Calculations on an In atom (with a share of the trapped electrons; neighbours O at 2.13, 2.17, 2.21 and 2.27 Å; nearest metal In at 2.76 Å; 2.05 Å from the defect) at an O vacancy (charge 0; the missing O was bonded to 4 In; nearest metals In at 2.0 Å, In at 2.1 Å, In at 2.5 Å, In at 2.5 Å and Ga at 3.5 Å) in low-density amorphous InGaZnO4 (5.53 g/cm³) with DFT-r2SCAN (remark: a learned potential made the glass) yield a gain of s electrons in the atom's sphere (relative to the same atom without the defect) of 0.11.